Simulation summary

the W monomer on Ru(0001) with a quarter of the first-layer atoms replaced by Zr was studied in transition-state theory on r²SCAN+rVV10 (remark: not checked against measurements; the added element's arrangement is assumed), where its per-path rate constant for hopping in the lowest-barrier direction at 25 °C equals 5.8e-30 s⁻¹, its per-path rate constant for hopping in the lowest-barrier direction at 100 °C equals 1.5e-21 s⁻¹, its per-path rate constant for hopping in the lowest-barrier direction at 250 °C equals 5.6e-12 s⁻¹ and its per-path rate constant for hopping in the lowest-barrier direction at 400 °C equals 1.1e-06 s⁻¹.